Computed values

Crystal & Symmetry & Case & Method & Result & expt. \\
\hline
O6SnSr2Ti & P4/mmm, tetragonal & - & vdW-DF-C09 & E_f -3.01 eV atom⁻¹ & - \\
SnO2 & P-3m1 & sheet, 3 layers & PBE+rVV10L & EA 6.22 eV & SnO2 (P42/mnm): electron affinity 4.8 eV \\
AlMnO3 & P-1, triclinic & F substituting for O (F_{O}) (site 2 of 3), 1 in 18 & HSEsol & theoretical gap between the highest occupied and lowest unoccupied levels 2.215 eV; M_tot per cell 1 Bohr magnetons; maximum site-projected spin moment 4.012 Bohr magnetons & - \\
1T-Se2Ti & - & sheet, 2 layers & rSCAN & density of electronic states g(E) within roughly 0.2 eV on either side of the Fermi level 0.228 states/eV per atom & - \\
Al3Cu2 & P-3m1, trigonal & (0001) facet, 20.2 Å film & DFT (PBE) & workfunction 4.34 eV & - \\
AlCuTi2 & Pmmm, orthorhombic & - & SevenNet-l3i5 (machine-learned potential) & G_VRH 37.74 GPa; Young's modulus (Voigt–Reuss–Hill average) 102.5 GPa; ν_H 0.358; polycrystalline longitudinal sound velocity 5.783 km s⁻¹; polycrystalline shear wave velocity 2.718 km s⁻¹; elastic Debye temperature θ_D 368.2 K & - \\
CSi4Sn & Cm, monoclinic & - & DFT (PBEsol) & volume 19.4 A^3/atom & - \\
AuCoCuPt & Pmm2, orthorhombic & (110) facet, 6.7 Å film & DFT (PBE) & workfunction 5.06 eV & - \\